Calculations on Ge2SeTe (space group P4/mmm) (at 0.5 GPa) with AM05 (remark: without LO-TO splitting) yield an ω_max(Γ) of 101 cm-1.
With PBE, we obtain for Pb2Rh3Se2 (space group R-3m) a cell volume per atom of 21.1 Å³ per atom.